First-principles data

1. zinc-blende InP [F-43m], interstitial H next to interstitial H, charge 0, D2d symmetry, local vibrational mode: the 3rd highest of 3, mainly a rattling of the whole H2 molecule: DFT-r2SCAN proportion of the vibrational mode's kinetic energy carried by one atom of the defect's hydrogen pair 0.48, E_kin(atom)/E_kin(mode) for the other of the two H atoms in the defect 0.48, vibration angle from a ⟨100⟩ direction for one of the two defect H atoms 2 °
2. A-type La2O3, Sr–H defect pair (Sr_La–H_i), charge 0, C1 symmetry, local vibrational mode: the 2nd highest of 3, a bend or wag of H across its bond to O: DFT-r2SCAN fractional contribution of the defect's hydrogen atom to the kinetic energy of the mode 0.99, tilt of the defect H atom's oscillation direction away from the c-axis 86 °